First-principles data

## OH-terminated α-cristobalite SiO<sub>2</sub>(101) with 4.9 OH nm⁻² as single silanols, reaction Al-O-H* + Sn(NMe2)4 → Al-O-Sn(NMe2)3* + HNMe2 (next cycle's ligand exchange; following O-H* + AlMe3 → O-AlMe2* + CH4 and then O-AlMe2* + H2O → O-AlMe(OH)* + CH4 and then O-AlMe(OH)* + H2O → O-Al(OH)2* + CH4; the grafted Al is bonded to one O and one OH of the surface), lateral cell size 1.63 nm²
transition-state theory on HSE06-D3(BJ)//r²SCAN+rVV10 results
remark: r2SCAN+rVV10 missed its lab check on barriers; a barrierless path may exist; a lower path may exist; the products lie above the transition state; the starting surface has a lower form
base-10 logarithm of the forward reaction rate constant (s⁻¹) from the adsorbed complex at 100 °C: 10.2
base-10 logarithm of the forward reaction rate constant (s⁻¹) from the adsorbed complex at 200 °C: 10.8
base-10 logarithm of the forward reaction rate constant (s⁻¹) from the adsorbed complex at 300 °C: 11.1
base-10 logarithm of the forward reaction rate constant (s⁻¹) from the adsorbed complex at 400 °C: 11.4

## monoclinic HfO<sub>2</sub> (space group #14), barium–fluorine defect pair (Ba<sub>Hf</sub>–F<sub>i</sub>), most stable geometry for each charge state
hybrid DFT (HSE06) results
remark: not checked against measurements
change in charged-state formation energy at E<sub>F</sub> = VBM, q = -1, hydrostatic ΔV/V = -1.5%: 363 meV
change in charged-state formation energy at E<sub>F</sub> = VBM, q = -1, hydrostatic ΔV/V = +1.5%: -361 meV
change in defect formation energy at -2% biaxial strain in the (001) plane for charge state -1, with the Fermi level at the VBM: 930 meV
change in defect formation energy at +2% biaxial strain in the (001) plane for charge state -1, with the Fermi level at the VBM: -917 meV
formation energy change ΔE<sub>form</sub> at the VBM for defect charge -1 (uniaxial stress ∥ [100], -1% strain): 118 meV
formation energy change ΔE<sub>form</sub> at the VBM for defect charge -1 (uniaxial stress ∥ [100], +1% strain): -134 meV